Computed values

(CH$_3$)$_3$CNH$_2$(ad) → CH$_3$C(CH$_2$)(CH$_3$)NH$_2$(ad) + H(ad) on EtCp/Ru(0001) (EtCp precoverage 1.9 × 10¹⁴ cm⁻²), 1.59 nm² cell
functional: harmonic transition-state theory on optB88-vdW//rev-vdW-DF2
remark: the same calculation in rev-vdW-DF2 missed its lab check on clean surfaces' barriers; may be too fast, as any rise to the separated fragments isn't counted
200 °C forward rate constant, log10(k/s⁻¹): 5.0
300 °C forward rate constant, log10(k/s⁻¹): 6.3
400 °C forward rate constant, log10(k/s⁻¹): 7.2

the reaction SiH(CH3)2* → Si(CH3)2* + H* on Mo(110)
functional: harmonic transition-state theory on rev-vdW-DF2
remark: this method missed its lab check on barriers
200 °C forward rate constant, log10(k/s⁻¹): 12.5
300 °C forward rate constant, log10(k/s⁻¹): 12.7
400 °C forward rate constant, log10(k/s⁻¹): 12.9
log10 k$_b$ (s⁻¹ per site, unit coverages) at 300 °C: 10.9